First-principles data

When an isolated Cu adatom on Ru(0001) with 25% Pb in the top layer is calculated with transition-state theory on PBEsol (remark: not checked against measurements; the added element's arrangement is assumed), the rate per path of hopping in the easiest direction (25 °C) is 85 s⁻¹, the rate per path of hopping in the easiest direction (100 °C) is 13000 s⁻¹, the rate per path of hopping in the easiest direction (250 °C) is 3.7e+06 s⁻¹ and the rate per path of hopping in the easiest direction (400 °C) is 8.8e+07 s⁻¹.
When an isolated Cu adatom on Mo(110) with 25% Ti in the top layer is calculated with transition-state theory on RPBE with r²SCAN+rVV10's prefactor (remark: not checked against measurements; the added element's arrangement is assumed), the rate per path of hopping in the easiest direction (25 °C) is 1.7e+06 s⁻¹, the rate per path of hopping in the easiest direction (100 °C) is 2.8e+07 s⁻¹, the rate per path of hopping in the easiest direction (250 °C) is 6.8e+08 s⁻¹ and the rate per path of hopping in the easiest direction (400 °C) is 4e+09 s⁻¹.
When a single Cu self-adatom on Cu(111) under 3% biaxial tension is calculated with transition-state theory on r²SCAN+rVV10 (remark: not checked against measurements; only a scale, as the barrier is under 3 kT), the rate per path of hopping in the easiest direction (25 °C) is 1.7e+11 s⁻¹, the rate per path of hopping in the easiest direction (100 °C) is 2.8e+11 s⁻¹, the rate per path of hopping in the easiest direction (250 °C) is 4.9e+11 s⁻¹ and the rate per path of hopping in the easiest direction (400 °C) is 6.8e+11 s⁻¹.
We ran transition-state theory on RPBE with r²SCAN+rVV10's prefactor on an isolated Ru adatom on W(110) with 25% Ta in the top layer (remark: not checked against measurements; the added element's arrangement is assumed) and found that its rate per path of hopping in the easiest direction (25 °C) is 2.3e-07 s⁻¹, its rate per path of hopping in the easiest direction (100 °C) is 0.0015 s⁻¹, its rate per path of hopping in the easiest direction (250 °C) is 33 s⁻¹ and its rate per path of hopping in the easiest direction (400 °C) is 8400 s⁻¹.